formula, space group, method, wavelength (dip in reflectance) [nm], reflectance (dip in reflectance) [%]
Ag4 Ca2 In1 Sn3, "P4̄m2, tetragonal", r²SCAN, 480, 45